Computed values

Calculations on the vapor-phase conversion of TaBr5 to Ta(CH3CH(CH3)O)Br4 by protonolysis with CH3CH(CH3)OH (byproduct HBr) with ωB97M-V//ωB97X-D3(BJ) yield an Eckart-barrier tunneling enhancement factor at the highest saddle point at 100 °C of 1, an Eckart-barrier tunneling enhancement factor at the highest saddle point at 200 °C of 1, an Eckart-barrier tunneling enhancement factor at the highest saddle point at 300 °C of 1 and an Eckart-barrier tunneling enhancement factor at the highest saddle point at 400 °C of 1.

With r2SCAN+rVV10 on rev-vdW-DF2 geometries, we obtain for an ordered monolayer of the thiol C12H26S (R-SH → RS* + ½ H2, R = dodecyl) on clean Co(0001) (remark: this kind of calculation missed its lab check) a surface density that minimises the energy per adsorbed molecule (3.81, 4.76 and 5.44 compared) of 5.44 molecules/nm².